Computed values

Ni7SiAl8 in Fd-3m (far pair) was studied in DFT-LDA, where its density of states within about 0.4 eV of the Fermi energy equals 0.334 states/eV per atom.

VTa2Si2 in P4/mbm was studied in LAK, where its density of states within about 0.4 eV of the Fermi energy equals 0.534 states/eV per atom.

Within DFT-LDA, a Sb dopant on a Sn site (SbSn) (site 1 of 2) in Ge<sub>3</sub>SiSn in #160 (1-in-6 replacement) is found to have a density of states within about 0.4 eV of the Fermi energy of 0.201 states/eV per atom.

Within HSE, a Pb dopant on an In site (PbIn) (next to 4 Ca, 2 Ga and 6 In) in Ca<sub>2</sub>GaIn<sub>5</sub> in #139 (1-in-20 replacement) is found to have a density of states within about 0.4 eV of the Fermi energy of 0.432 states/eV per atom.

Within r²SCAN, a neutral Sr vacancy (VSr) (3-fold site) in Pd<sub>2</sub>SnSr<sub>5</sub> in #69 (periodic cell with 32 atoms) is found to have a density of states within about 0.4 eV of the Fermi energy of 0.496 states/eV per atom.

Pd<sub>7</sub>Te in #225 was studied in MS2, where its density of states within about 0.4 eV of the Fermi energy equals 1.159 states/eV per atom.

A neutral Ti vacancy (VTi) (site 2 of 2) in AuC<sub>2</sub>GaTi<sub>4</sub> in #187 (periodic cell with 32 atoms) was studied in r²SCAN (remark: doubtful: the average over energy may be far from the value at the Fermi level itself, and can even change the other way), where its density of states within about 0.4 eV of the Fermi energy equals 0.544 states/eV per atom.

A neutral S vacancy (site 6 of 7) in TaW3S7Se in Pm (24-atom cell) was studied in r²SCAN, where its density of states within about 0.4 eV of the Fermi energy equals 0.282 states/eV per atom.

A neutral N interstitial defect (N<sub>i</sub>) in Pt<sub>4</sub>Ta in #12 (periodic cell with 30 atoms) was studied in GGA-PBEsol (remark: doubtful: it relaxed to a cell whose proportions differ from the given one's by over 8%), where its density of states within about 0.4 eV of the Fermi energy equals 0.839 states/eV per atom.

S<sub>8</sub>SnZr<sub>4</sub> in #166 was studied in GGA-PBEsol, where its density of states within about 0.4 eV of the Fermi energy equals 0.364 states/eV per atom.

A Zn dopant on a Sn site (ZnSn) (6-fold site) in Ir<sub>2</sub>PdSn<sub>4</sub> in #166 (1-in-16 replacement) was studied in r²SCAN, where its density of states within about 0.4 eV of the Fermi energy equals 0.414 states/eV per atom.

BiLa<sub>2</sub>SbY<sub>2</sub> in #74 was studied in r²SCAN, where its density of states within about 0.4 eV of the Fermi energy equals 0.895 states/eV per atom, its G<sub>VRH</sub> equals 33.69 GPa, its Hill-averaged Young's modulus equals 84.51 GPa, its mixing energy relative to LaYBi and LaYSb in the P4/nmm structure equals 2.004 meV atom⁻¹, its ν<sub>VRH</sub> equals 0.254 and its polycrystalline longitudinal sound velocity equals 3.883 km s⁻¹.